Simulation summary

Q: What does r2SCAN-D4/SMD//B3LYP-D4 give for Si–Ge bond cleavage in SiF3-GeH3 (a cluster model of SiGe) by F⁻ in aqueous solution (3 added explicit waters, c(etchant) = 1 mol/L, along the associative path) (remark: this method missed its lab check)?
A: The ΔG of the reactant complex vs. separated reactants (25 °C) is 34.9 kJ mol⁻¹, the relative Gibbs energy of intermediate 1 (adduct, 25 °C, separated reactants = 0) is -23.2 kJ mol⁻¹, the G_rel(TS2) at 25 °C (Si–O bond making, isolated reactants = 0) is -4.1 kJ mol⁻¹, the Gibbs free energy change from the separated reactants to the second intermediate, an adduct, at 25 °C is -16.7 kJ mol⁻¹, the free energy of the third transition state (Si-Ge bond breaking) with respect to the isolated reactants at 25 °C is 20.8 kJ mol⁻¹ and the free energy of the third intermediate, with the bond cleaved and a new group attached to the centre, with respect to the isolated reactants at 25 °C is -7.6 kJ mol⁻¹.

Q: What does RPBE give for the point defect P_Cu in C16 CuAl2 (remark: not checked against measurements)?
A: The relaxation volume ΔV_rel is 3.5 Å3, the slope of the defect formation energy versus biaxial strain in the (001) plane (tensile positive) is 27 meV/% and the dE_f/dε (uniaxial stress ∥ [100], tensile ε > 0) is 9 meV/%.